Simulation summary

| Compound | Symmetry | System | Functional | Remark | Result |
|---|---|---|---|---|---|
| Si6C5Ge | P-4m2 | neutral vacant Si site (site 1 of 3), 48-atom supercell | GGA-PBEsol | doubtful: a label or description may not fit the structure that was computed | mean outward shift of the defect site's first shell of neighbours 0.005 Å |
| TiPdPb | F-43m | neutral Pb antisite on the Pd site, 24-atom supercell, elemental reference states | LAK | doubtful: it includes the strain energy of another functional's geometry | defect formation energy 5.12 eV |
| Sr4RhAg | - | (010)-oriented film, roughly 14 angstroms thick, using the ordered phase's crystallographic axes, outermost strontium atoms replaced by lanthanum | GGA-PBEsol | - | work function 2.90 eV |
| Fe2CoPd3 (110) surface | P4/mmm | film thickness 7.5 Å | HSE06 | - | calculated band gap 0.00 eV |
| Y2NiZn7 | P-4m2 | - | OFR2 | - | density of states within about 0.4 eV of the Fermi level 0.586 states/eV per atom |
| CaGaAl2 (001) surface | Pnma | film thickness 16.9 Å | GGA-PBEsol | - | surface energy 0.95 J/m² |
| Nb2MoGe2 | P4/mbm | - | HSE06 | - | energy of formation -0.38 eV per atom |
| Ti6Ir7Al16 | Fm-3m | Mn substitutional on Ir (site 1 of 2), 1 out of 7 | GGA-PBEsol | - | density of states within about 0.4 eV of the Fermi level 0.591 states/eV per atom; spin polarisation near the Fermi level -6.38 %; net spin moment of the cell 2.349 μB; largest spin moment on one atom 1.682 μB |
| SrPdZnGe2 | I-4m2 | - | r²SCAN | - | density of states within about 0.4 eV of the Fermi level 0.317 states/eV per atom |
| NiTl2OsO6 | Fm-3m | In substitutional on Ni, 1 out of 4 | SCAN+rVV10 | not the ground state | net spin moment of the cell 6.98 μB; largest spin moment on one atom 1.746 μB |
| Pt12Pd3Ga | P4/mmm | neutral Pd antisite on the Pt site (site 3 of 5), 32-atom supercell, elemental reference states | r2SCAN+SOC | doubtful: it includes the strain energy of another functional's geometry | defect formation energy -0.06 eV |
| BaRhZn2 | R3m | (11-20) surface, 8.7 Å film | GGA-PBEsol | - | surface energy 0.87 J/m² |
| T2-Ta5B2Si | - | neutral B antisite on the Si site, 32-atom supercell | r²SCAN | - | mean outward shift of the defect site's first shell of neighbours -0.041 Å; largest shift of a host atom 0.058 Å |
| BiBr | P-1 | Pb substitutional on Bi (site 1 of 4), 1 out of 16 | HSE06+D3(BJ) | doubtful: it includes the strain energy of another functional's geometry | substitution energy 0.00 eV |
| In8P3As5 | P3m1 | neutral vacant As site (site 4 of 5), 48-atom supercell | r²SCAN | doubtful | net spin moment of the cell 0.333 μB; largest spin moment on one atom 0.032 μB |
| Pd4Cu | I4/mmm | - | r2SCAN+D3(BJ) | - | volume 14.0 Å³ per atom |
| YInO3 | P63cm | Pb substituting for In, 1 in 6 | r2SCAN+rVV10 | - | substitution energy 2.70 eV |
| RuPtAl4 (11-20) surface | R-3m | film thickness 8.3 Å | PET-OMAD-S (machine-learned potential) | - | surface energy 1.41 J/m² |
| Pt2Cu | - | (0001)-oriented film, ≈13 Å thick, Pt → Ni substitution at the outermost Pt sites | GGA-PBEsol | doubtful | net moment 0.24 μB per atom |
| MgCu5 | R32 | - | HSE06 | doubtful: it includes the strain energy of another functional's geometry | energy of formation -0.02 eV per atom |
| InSn3Te4 | P4/mmm | Pb substitutional on Sn (site 1 of 2), 1 out of 12 | r²SCAN | - | substitution energy -0.44 eV |
| MgHg5SeTe5 | P1 | neutral vacant Hg site (site 1 of 5), 36-atom supercell | N12 | - | calculated gap between filled and empty levels 0.000 eV |
| Zr5Mo | P4/mmm | - | GGA-PBEsol | - | calculated band gap 0.00 eV |
| Mg2Cd3Te5 | C2 | (100) surface, 15.3 Å film | r²SCAN | - | surface energy 0.58 J/m² |